Simulation summary

compound & space group & case & functional & effective mass of electrons [m₀] \\
\hline
Ga2AlInO6 & R3 & - & r2SCAN meta-GGA & 0.28 \\
ZnPS3 & C2/m & sheet, 2 layers & rev-vdW-DF2 & 0.24 \\